Simulation summary

We ran transition-state theory on HSE06-D3(BJ)//r2SCAN+rVV10 on the reaction O-H* + Si(OEt)4 → O-Si(OEt)3* + EtOH (first ligand exchange) on amorphous SiO2 with 4.1×10¹⁴ OH/cm² (1.45 nm² cell) (remark: r2SCAN+rVV10 missed its lab check on barriers; one patch of a glass that a learned potential made) and found that its log10 of the rate constant of crossing the barrier in s⁻¹ (from the adsorbed state, 100 °C) is -6.6, its log10 of the rate constant of crossing the barrier in s⁻¹ (from the adsorbed state, 200 °C) is -2.6, its log10 of the rate constant of crossing the barrier in s⁻¹ (from the adsorbed state, 300 °C) is 0.1 and its log10 of the rate constant of crossing the barrier in s⁻¹ (from the adsorbed state, 400 °C) is 2.0.

When the reaction NH2* + H* → NH3(g) (recombinative desorption) at two neighbouring top atoms (Ga-NH2 and Ga-H) on otherwise H-covered GaN(0001), strained by −1.5% in its plane (H on three top atoms in four, 1.02 nm² cell) is calculated with transition-state theory on ωB97M-V//r2SCAN+rVV10 (remark: r2SCAN+rVV10 missed its lab check on barriers; the products lie above the transition state; the surface rearranged as it relaxed), the log10 of the rate constant of crossing the barrier in s⁻¹ (700 °C) is 3.9, the log10 of the rate constant of crossing the barrier in s⁻¹ (900 °C) is 5.6 and the log10 of the rate constant of crossing the barrier in s⁻¹ (1100 °C) is 6.8.

When the etch step (*Si)2SiF2 + HF(g) + HF(g) → (*Si)SiF3 + *SiH + HF(g) (HF breaking the Si-Si back bond, with a second HF as the proton's relay; once the site has reacted with 1 HF) on Si(111) covered by 1 ML H (one per top Si atom) (1.15 nm² cell) is calculated with transition-state theory on ωB97M-V//r2SCAN+rVV10 with a CCSD(T) cluster correction (remark: r2SCAN+rVV10 missed its lab check on barriers), the log10 of the rate constant of crossing the barrier in s⁻¹ (from the adsorbed state, 25 °C) is -15.7, the log10 of the rate constant of crossing the barrier in s⁻¹ (from the adsorbed state, 250 °C) is -3.7 and the log10 of the rate constant of crossing the barrier in s⁻¹ (from the adsorbed state, 600 °C) is 2.7.

When the reaction Ge (adatom) + Si (top layer) → Ge (top layer) + Si (adatom) (an adatom's exchange into the top layer) on clean Si(001)-2×1 at an in-plane strain of +3.0% (2.51 nm² cell) is calculated with transition-state theory on rev-vdW-DF2//r2SCAN+rVV10 (remark: not checked against measurements; a bare dimer is flat rather than buckled in some state; its electronic state is in doubt; on this stretched face a flat dimer may be lower), the log10 of the rate constant of crossing the barrier in s⁻¹ (from the start of the path, 400 °C) is 3.4, the log10 of the rate constant of crossing the barrier in s⁻¹ (from the start of the path, 600 °C) is 5.6, the log10 of the rate constant of crossing the barrier in s⁻¹ (from the start of the path, 800 °C) is 7.0 and the log10 of the rate constant of crossing the barrier in s⁻¹ (from the start of the path, 1000 °C) is 8.0.

We ran transition-state theory on r2SCAN+rVV10 on the etch step (*N)ZrF3 + HF(g) → *NH + ZrF4(g) (HF breaking the last Zr-N back bond; once the site has reacted with 2 HF; Zr in place of the reacting Si atom; the site also has a dative bond to *NH2) on β-Si3N4(0001) surface with 6.0 NH2 groups and 6.0 NH groups per nm² (1.50 nm² cell) (remark: this method missed its lab check on barriers; a lower adsorbed state, with the proton already passed, may exist; the products lie above the transition state) and found that its log10 of the rate constant of crossing the barrier in s⁻¹ (from the adsorbed state, 25 °C) is -3.6, its log10 of the rate constant of crossing the barrier in s⁻¹ (from the adsorbed state, 250 °C) is 3.3 and its log10 of the rate constant of crossing the barrier in s⁻¹ (from the adsorbed state, 600 °C) is 7.0.

We ran transition-state theory on RPBE//r2SCAN+rVV10 on the reaction N-H* + N-Hf(NH2)3* → (N)2Hf(NH2)2* + NH3 (condensation; following N-H* + HfCl4 → N-HfCl3* + HCl and then N-HfCl3* + NH3 → N-HfCl2(NH2)* + HCl and then N-HfCl2(NH2)* + NH3 → N-HfCl(NH2)2* + HCl and then N-HfCl(NH2)2* + NH3 → N-Hf(NH2)3* + HCl; the grafted Hf is bonded to one NH and one NH2 of the surface) on AlN(10-10) surface with every top-layer Al capped by one NH2 and every top-layer N capped by one H (0.93 nm² cell) (remark: not checked against measurements; the products lie above the transition state) and found that its log10 of the rate constant of crossing the barrier in s⁻¹ (100 °C) is 5.1, its log10 of the rate constant of crossing the barrier in s⁻¹ (200 °C) is 6.6, its log10 of the rate constant of crossing the barrier in s⁻¹ (300 °C) is 7.5 and its log10 of the rate constant of crossing the barrier in s⁻¹ (400 °C) is 8.2.

When the reaction O-H* + AlMe2(OiPr) → O-AlMe(OiPr)* + CH4 (first ligand exchange) on amorphous HfO2 with 6.7 OH per nm² (1.19 nm² cell) is calculated with transition-state theory on r2SCAN+rVV10 (remark: this method missed its lab check on barriers; one patch of a glass that a learned potential made), the log10 of the rate constant of crossing the barrier in s⁻¹ (from the adsorbed state, 100 °C) is 3.0, the log10 of the rate constant of crossing the barrier in s⁻¹ (from the adsorbed state, 200 °C) is 4.9, the log10 of the rate constant of crossing the barrier in s⁻¹ (from the adsorbed state, 300 °C) is 6.1 and the log10 of the rate constant of crossing the barrier in s⁻¹ (from the adsorbed state, 400 °C) is 6.9.

When the reaction BH2* → BH* + H* (decomposition of an adsorbed fragment; the group's H moves to a surface Ge atom that is three or more bonds from its site, and its B atom bonds to a surface Ge atom that is bonded to its site) at the two atoms of one dimer (Ge-BH2 and Ge-H) on otherwise clean Ge(001)-2×1 with an in-plane strain of +1.5% (2.64 nm² cell) is calculated with transition-state theory on HSE06-D3(BJ)//r2SCAN+rVV10 (remark: r2SCAN+rVV10 missed its lab check on barriers; the surface rearranged as it relaxed), the log10 of the rate constant of crossing the barrier in s⁻¹ (300 °C) is -2.4, the log10 of the rate constant of crossing the barrier in s⁻¹ (400 °C) is -0.1 and the log10 of the rate constant of crossing the barrier in s⁻¹ (500 °C) is 1.6.

We ran transition-state theory on RPBE//r2SCAN+rVV10 on the reaction H* + H* → H2(g) (recombinative desorption) at neighbouring atoms of two dimers in one row (Si-H and Si-H) on otherwise clean Si(001)-2×1, with one C atom as the first atom's partner in its dimer (2.36 nm² cell) (remark: r2SCAN+rVV10 missed its lab check on barriers) and found that its log10 of the rate constant of crossing the barrier in s⁻¹ (400 °C) is -0.9, its log10 of the rate constant of crossing the barrier in s⁻¹ (600 °C) is 2.4, its log10 of the rate constant of crossing the barrier in s⁻¹ (800 °C) is 4.4 and its log10 of the rate constant of crossing the barrier in s⁻¹ (1000 °C) is 5.9.

We ran transition-state theory on HSE06-D3(BJ)//r2SCAN+rVV10 on the reaction Si2H6(g) → SiH3* + SiH3* (dissociative adsorption) at the two atoms of one dimer (bare Si and bare Si) on H-passivated Si0.75Ge0.25(001)-2×1, except at the reaction site, pseudomorphic to Si with −1.0% in-plane strain (2.36 nm² cell) (remark: r2SCAN+rVV10 missed its lab check on barriers; one random arrangement of the alloy) and found that its log10 of the rate constant of crossing the barrier in s⁻¹ (from the adsorbed state, 800 °C) is 10.1 and its log10 of the rate constant of crossing the barrier in s⁻¹ (from the adsorbed state, 1000 °C) is 10.5.

We ran transition-state theory on rev-vdW-DF2//r2SCAN+rVV10 on the reaction N (adatom) + Si (top layer) → N (top layer) + Si (adatom) (an adatom's exchange into the top layer) on bare Si(001)-2×1 surface (2.36 nm² cell) (remark: not checked against measurements; a bare dimer is flat rather than buckled in some state; its electronic state is in doubt) and found that its log10 of the rate constant of crossing the barrier in s⁻¹ (400 °C) is 6.7, its log10 of the rate constant of crossing the barrier in s⁻¹ (600 °C) is 8.2, its log10 of the rate constant of crossing the barrier in s⁻¹ (800 °C) is 9.1 and its log10 of the rate constant of crossing the barrier in s⁻¹ (1000 °C) is 9.7.

When the reaction O-H* + Sn(OMe)4 → O-Sn(OMe)3* + MeOH (first ligand exchange) on hydroxylated wurtzite ZnO(0001), with 5.6 bridging OH per nm² (1.08 nm² cell) is calculated with transition-state theory on ωB97M-V//r2SCAN+rVV10 (remark: r2SCAN+rVV10 missed its lab check on barriers; other bonds change too; the polar slab has an unscreened field; the products lie above the transition state), the log10 of the rate constant of crossing the barrier in s⁻¹ (from the adsorbed state, 100 °C) is 5.2, the log10 of the rate constant of crossing the barrier in s⁻¹ (from the adsorbed state, 200 °C) is 7.0, the log10 of the rate constant of crossing the barrier in s⁻¹ (from the adsorbed state, 300 °C) is 8.2 and the log10 of the rate constant of crossing the barrier in s⁻¹ (from the adsorbed state, 400 °C) is 9.0.

We ran transition-state theory on HSE06-D3(BJ)//r2SCAN+rVV10 on the reaction O-H* + MoO2Cl2 → O-MoO2Cl* + HCl (first ligand exchange) on monoclinic ZrO2(-111) ALD starting surface with 4.5 bridging hydroxyls (OH) per nm² (1.33 nm² cell) (remark: r2SCAN+rVV10 missed its lab check on barriers) and found that its log10 of the rate constant of crossing the barrier in s⁻¹ (from the adsorbed state, 100 °C) is 5.7, its log10 of the rate constant of crossing the barrier in s⁻¹ (from the adsorbed state, 200 °C) is 7.2, its log10 of the rate constant of crossing the barrier in s⁻¹ (from the adsorbed state, 300 °C) is 8.1 and its log10 of the rate constant of crossing the barrier in s⁻¹ (from the adsorbed state, 400 °C) is 8.8.

When the reaction O-In(NMe2)2* + H2O → O-In(NMe2)(OH)* + HNMe2 (co-reactant's ligand exchange; following O-H* + In(NMe2)3 → O-In(NMe2)2* + HNMe2; the grafted In is bonded to one O and one OH of the surface) on amorphous InGaZnO4 with 6.9 OH per nm² (1.16 nm² cell) is calculated with transition-state theory on rev-vdW-DF2//r2SCAN+rVV10 (remark: r2SCAN+rVV10 missed its lab check on barriers; a barrierless path may exist; one patch of a glass that a learned potential made; the products lie above the transition state), the log10 of the rate constant of crossing the barrier in s⁻¹ (from the adsorbed state, 100 °C) is 9.6, the log10 of the rate constant of crossing the barrier in s⁻¹ (from the adsorbed state, 200 °C) is 10.3, the log10 of the rate constant of crossing the barrier in s⁻¹ (from the adsorbed state, 300 °C) is 10.7 and the log10 of the rate constant of crossing the barrier in s⁻¹ (from the adsorbed state, 400 °C) is 11.0.